1. monoclinic ordered In$_{0.5}$Ga$_{0.5}$P$_{0.5}$As$_{0.25}$Sb$_{0.25}$ (C2, no. 5), 3/3 SL: r²SCAN mean electron mass 0.05 electron masses
2. orthorhombic ordered AlSb$_{0.5}$As$_{0.5}$ (Cmmm, no. 65), 1/1 SL: LDA (remark: doubtful) mean electron mass 0.15 electron masses